Computed values

| compound | space group | case | method | remark | total magnetic moment per atom [μB per atom] | experiment |
|---|---|---|---|---|---|---|
| fluorite NpO2 (311) surface | - | t_film = 8.0 Å | PBEsol+SOC | - | 0.89 | - |
| Ti5Zn4Al | P4/mmm | - | PBEsol | doubtful | 0.07 | - |
| Mn4Co3Ni | P4/mmm | (110) surface, 8.0 Å film | PBEsol | - | 1.99 | - |
| HgMnRb2Cl6 (100) surface | No. 225 | t_film = 7.2 Å | r2SCAN | not the ground state; doubtful: the run may have ended in a false, metastable or unconverged electronic or spin state | 0.30 | - |
| Au3Ni4 (100) surface | No. 139 | t_film = 4.1 Å | HSE06 | doubtful: the cells may be in different spin or electronic states, so their differences needn't come from the stated change | 0.60 | - |
| inverse Heusler CoFe2Si (110) surface | No. 216 | t_film = 7.8 Å | HISS | - | 1.75 | - |
| Sc2Co3Ga | P63/mmc | (10-10) surface, 4.3 Å film | r2SCAN+rVV10 | - | 0.68 | - |
| MnRbFrF6 (110) surface | No. 216 | t_film = 6.3 Å | HSE06 | - | 0.33 | - |
| WNiCa2O6 (010) surface | No. 14 | t_film = 11.0 Å | PBEsol | - | 0.20 | - |
| CrMn2CGe (100) surface | No. 140 | t_film = 5.2 Å | r2SCAN | - | 1.37 | - |
| AlCu5Co2 | No. 25 | - | PBEsol | - | 0.24 | - |
| Fe2CaSiP | - | thin (100)-oriented layer, ~8 Å thick, outermost Ca replaced by Ba | HSE06 | - | 1.00 | - |
| FeGe2 | - | thin (100)-oriented layer, ~9 Å thick, outermost Ge replaced by Sn | HSE06 | - | 0.76 | - |
| Y2V2O7 | C2/m | (110) surface, 5.3 Å film | PBEsol | - | 0.18 | - |
| InAgTi (100) surface | No. 12 | t_film = 21.4 Å | HSE06 | - | 0.46 | - |
| GaMn2 | No. 69 | - | PBEsol | - | 1.12 | GaMn2 (D022, I4/mmm): saturation moment per atom 0.47 μB |
| half-Heusler SnPtMn | - | - | HSE12s | - | 1.48 | saturation moment per atom 1.17 μB (ground state) |
| NiSn2F6 | No. 147 | isolated sheet, 1-layer slab | LDA+U | - | 0.22 | - |
| CrTa2S6 | No. 12 | - | HSE06+D3(BJ) | - | 0.28 | - |
| Ag4CoSc5 (110) surface | No. 123 | t_film = 6.9 Å | PBEsol | doubtful | 0.00 | - |
| U2PN2 | No. 164 | - | LDA | - | 0.19 | - |
| VHf2S6 | No. 148 | isolated sheet, 1-layer slab | HISS | - | 0.11 | - |
| Nb2MoCo | Fm-3m | (110) surface, 8.8 Å film | LDA | - | 0.09 | - |
| Al3ZnCo2 | No. 123 | - | PBEsol+SOC | - | 0.08 | - |